compound	space group	case	theory	remark	result
Rh4NiSi2	No. 166	-	DFT (PBEsol)	-	elastic constant C33 371.2 GPa; elastic constant C44 101.6 GPa; Poisson's ratio (Hill average) 0.326; longitudinal speed of sound in a polycrystal 6.198 km/s; transverse speed of sound in a polycrystal 3.148 km/s; elastic Debye temperature 445.4 K
IrBi3O7	No. 63	O-site N (NO) (site 2 of 4), substitution level 1/28	DFT (PBEsol)	-	density of states within about 0.4 eV of the Fermi level 0.303 states/eV per atom
MgBeZn2O4	No. 121	(100) facet, 6.6 Å thin film	DFT (PBEsol)	-	surface energy 2.76 J/m²
Na5CuO2Te	No. 123	Te-site As (AsTe), substitution level 1/4	MACE-MPA-0 (machine-learned potential)	-	substitution energy 1.82 eV
MoRu2Co	No. 187	-	PET-OMat-S (machine-learned potential)	-	volume 13.6 Å³ per atom
Sn3PtS6Te2	Cm	neutral Te vacancy (next to 1 Pt and 2 Sn), 24-atom cell, from the pure elements	HSE06 hybrid DFT	-	defect formation energy 0.82 eV
ScPdSi	No. 187	(11-20) facet, 4.2 Å thin film	r2SCAN meta-GGA	-	density of states within about 0.2 eV of the Fermi level 0.604 states/eV per atom
KMnSbI6	No. 149	-	HSE06 hybrid DFT	-	volume 44.4 Å³ per atom
B5PAs2Sb2	Imm2	(010) surface, 6.9 Å film	r²SCAN+SOC	doubtful: it includes the strain energy of another functional's geometry	surface energy 1.37 J/m²
Zn5S2SeTe2	R3m	(11-20) surface, 8.1 Å film	DFT-LDA	-	ionization potential 5.61 eV
LaPt2SnP	No. 129	-	PET-OMat-S (machine-learned potential)	-	lowest optical phonon at the zone centre (negative if imaginary) 15.22 cm⁻¹
KNaZnO2	No. 15	(001) facet, 8.9 Å thin film	HSE06 hybrid DFT	-	calculated band gap 3.00 eV
Y6P5As	No. 12	(010) facet, 11.9 Å thin film	HSE06 hybrid DFT	-	work function 3.85 eV
La8As4Sb3P	I4/mmm	-	PET-MAD-S 1.6 (machine-learned potential)	-	transverse speed of sound in a polycrystal 2.532 km/s; elastic Debye temperature 265.1 K
Hf9Zr3N5F	No. 8	intermediate defect pair	DFT (PBEsol)	doubtful: the reference from which the result counts may be unsound	interaction energy of the pair (negative for attraction) 0.011 eV
ordered Sn0.6Ge0.4Se2	No. 2	neutral Ge antisite on the Sn site (GeSn) (site 2 of 2), 30 atoms per supercell, pure elements as reference	optB88-vdW	doubtful: it includes the strain energy of another functional's geometry	defect formation energy 0.44 eV
alpha-lithium oxide	-	O-site Ge (GeO), substitution level 1/16	DFT (PBEsol)	-	substitution energy 10.00 eV
SnSi5	Cmc21	In substituting for Si (site 2 of 5), 1 in 30	DFT (PBEsol)	-	density of states within about 0.4 eV of the Fermi level 0.096 states/eV per atom
Ca2Au4Ga3Sn	No. 21	Au-site Cu (CuAu) (site 3 of 3), substitution level 1/12	r2SCAN meta-GGA	-	density of states within about 0.4 eV of the Fermi level 0.370 states/eV per atom
TaMoS3Se	No. 8	two-dimensional crystal, layer number N = 1	rVV10	-	cleavage energy 0.49 J/m²
ordered LiCl0.5Br0.5	No. 115	Br-site Te (TeBr), substitution level 1/8	DFT (PBEsol)	-	net spin moment of the cell 1 μB; largest spin moment on one atom 0.334 μB
Pb5Se4Te	I4/mmm	(100) surface, 8.7 Å film	HSE06 hybrid DFT	-	surface energy 0.22 J/m²
InAl3P3As	C2	neutral Al vacancy (next to 1 As and 3 P), 48-atom cell, from the pure elements	DFT-LDA	doubtful: it includes the strain energy of another functional's geometry	defect formation energy 3.68 eV
ZrPdNiSn	F-43m	(110) surface, 9.1 Å film	vdW-DF3-opt2	-	density of states within about 0.2 eV of the Fermi level 0.720 states/eV per atom
ordered TiPtS1.5Se2.5	No. 6	-	HSE06+D3(BJ)	-	density of states within about 0.4 eV of the Fermi level 0.068 states/eV per atom
PtV2Se6	C2/m	-	r2SCAN meta-GGA	doubtful: it includes the strain energy of another functional's geometry	energy of formation -0.69 eV per atom
MgIn2Se4 (magnesium indium selenide)	No. 111	neutral vacant Mg site (VMg), supercell of 28 atoms	HSE06 hybrid DFT	-	calculated widest gap near the Fermi level 1.379 eV; calculated gap between filled and empty levels 1.379 eV; net spin moment of the cell 2 μB; largest spin moment on one atom 0.359 μB
Cr2GaC (chromium gallium carbide)	No. 166	(11-20) facet, 7.1 Å thin film	HSE12	-	density of states within about 0.2 eV of the Fermi level 0.142 states/eV per atom; spin polarisation near the Fermi level -6.02 %; largest spin moment on one atom 2.824 μB
Y8Ni	No. 189	-	r2SCAN meta-GGA	-	density of states within about 0.4 eV of the Fermi level 1.233 states/eV per atom
LiLa2FeO6	No. 148	La-site Ta (TaLa), substitution level 1/8	PBEsol+U	not the ground state	net spin moment of the cell 14 μB; largest spin moment on one atom 3.173 μB
TiAg4	No. 87	(100) facet, 9.6 Å thin film	HSE06 hybrid DFT	doubtful: it includes the strain energy of another functional's geometry	surface energy 1.54 J/m²
La2PtPdP2	No. 187	neutral vacant P site (VP) (next to 3 Pt), supercell of 24 atoms	HSE06 hybrid DFT	-	density of states within about 0.4 eV of the Fermi level 0.299 states/eV per atom